Calculated properties

Q: What does r2SCAN meta-GGA give for Ga2NNiPt [P4/mmm] (at 10 GPa)?
A: The C33 is 434.9 GPa, the C44 is 7.34 GPa and the Poisson's ratio (Hill) is 0.439.

Q: What does r2SCAN meta-GGA give for Ba5LiZn4 [P4/mmm]?
A: The C33 is 25.68 GPa, the C44 is 14.03 GPa, the Poisson's ratio (Hill) is 0.226, the polycrystalline longitudinal sound velocity is 2.796 km s⁻¹, the shear sound speed (polycrystalline) is 1.663 km s⁻¹ and the Debye temperature from elastic constants is 166.4 K.

Q: What does DFT (PBEsol) give for AuRu5 [P4/mmm] (with the lattice vectors of Pt5Au)?
A: The C33 is 231.1 GPa, the C44 is 81.57 GPa, the Poisson's ratio (Hill) is 0.259, the polycrystalline longitudinal sound velocity is 4.733 km s⁻¹, the shear sound speed (polycrystalline) is 2.699 km s⁻¹ and the Debye temperature from elastic constants is 359.3 K.

Q: What does DFT (PBEsol) give for C2Zr3 [P4/mbm]?
A: The C33 is 334.4 GPa, the C44 is 122.3 GPa, the Poisson's ratio (Hill) is 0.240, the polycrystalline longitudinal sound velocity is 6.697 km s⁻¹, the shear sound speed (polycrystalline) is 3.919 km s⁻¹ and the Debye temperature from elastic constants is 547.1 K.

Q: What does DFT (PBEsol) give for C3Ta4 [R-3m] (with the lattice vectors of Hf4C3)?
A: The C33 is 274.3 GPa, the C44 is 104.3 GPa, the Poisson's ratio (Hill) is 0.171, the polycrystalline longitudinal sound velocity is 4.881 km s⁻¹, the shear sound speed (polycrystalline) is 3.074 km s⁻¹ and the Debye temperature from elastic constants is 419.0 K.

Task: estimate the Hartree-Fock result for CsF2H [P6_3/mmc].
Answer: C33 23.72 GPa, C44 0.92 GPa and Poisson's ratio (Hill) 0.413

Q: What does DFT-LDA give for Ba2HgNPt [P4/mmm]?
A: The C33 is 262.9 GPa, the C44 is 24.00 GPa, the Poisson's ratio (Hill) is 0.321, the polycrystalline longitudinal sound velocity is 3.378 km s⁻¹, the shear sound speed (polycrystalline) is 1.734 km s⁻¹ and the Debye temperature from elastic constants is 198.7 K.

Task: estimate the HSE06 hybrid DFT result for Sc3Ir2Mg3 [P-62m].
Answer: C33 153.8 GPa, C44 41.76 GPa, Poisson's ratio (Hill) 0.335, polycrystalline longitudinal sound velocity 4.704 km s⁻¹, shear sound speed (polycrystalline) 2.345 km s⁻¹ and Debye temperature from elastic constants 289.7 K

Task: estimate the DFT (PBEsol) result for BaCaO2 [P4/mmm].
Answer: C33 166.0 GPa, C44 46.33 GPa, Poisson's ratio (Hill) 0.270, polycrystalline longitudinal sound velocity 5.595 km s⁻¹, shear sound speed (polycrystalline) 3.141 km s⁻¹ and Debye temperature from elastic constants 399.9 K

Q: What does DFT (PBEsol) give for AuBa2NiSb2 [P-6m2]?
A: The C33 is 69.37 GPa, the C44 is 26.27 GPa, the Poisson's ratio (Hill) is 0.297, the polycrystalline longitudinal sound velocity is 3.463 km s⁻¹, the shear sound speed (polycrystalline) is 1.859 km s⁻¹ and the Debye temperature from elastic constants is 201.7 K.

Q: What does r2SCAN meta-GGA give for BaLa5Se8 [I-4]?
A: The C33 is 110.9 GPa, the C44 is 27.10 GPa, the Poisson's ratio (Hill) is 0.294, the polycrystalline longitudinal sound velocity is 3.995 km s⁻¹, the shear sound speed (polycrystalline) is 2.157 km s⁻¹ and the Debye temperature from elastic constants is 236.5 K.

Task: estimate the DFT (PBEsol) result for AsLa2Te [P6_3/mmc].
Answer: C33 108.7 GPa, C44 51.46 GPa, Poisson's ratio (Hill) 0.279, polycrystalline longitudinal sound velocity 4.145 km s⁻¹, shear sound speed (polycrystalline) 2.294 km s⁻¹ and Debye temperature from elastic constants 242.5 K

Q: What does r2SCAN meta-GGA give for ScPt3Ge [P4mm]?
A: The C33 is 224.7 GPa, the C44 is 25.66 GPa, the Poisson's ratio (Hill) is 0.346, the polycrystalline longitudinal sound velocity is 3.958 km s⁻¹, the shear sound speed (polycrystalline) is 1.923 km s⁻¹ and the Debye temperature from elastic constants is 244.8 K.

Task: estimate the optB88-vdW result for CSe2 [P42/mnm].
Answer: C33 9.15 GPa, C44 3.04 GPa and Poisson's ratio (Hill) 0.365

Task: estimate the HSE06 hybrid DFT result for FeIr2PdTi2Zn2 [P-4m2].
Answer: C33 291.2 GPa, C44 127.1 GPa, Poisson's ratio (Hill) 0.294, polycrystalline longitudinal sound velocity 5.465 km s⁻¹, shear sound speed (polycrystalline) 2.954 km s⁻¹ and Debye temperature from elastic constants 410.2 K

Q: What does DFT-LDA give for CdF3Na [R3c] (with the lattice vectors of NaHgF3) (remark: doubtful: it relaxed to a cell whose proportions differ from the given one's by over 8%)?
A: The C33 is 59.09 GPa, the C44 is 15.25 GPa, the Poisson's ratio (Hill) is 0.356, the polycrystalline longitudinal sound velocity is 4.214 km s⁻¹, the shear sound speed (polycrystalline) is 1.994 km s⁻¹ and the Debye temperature from elastic constants is 282.6 K.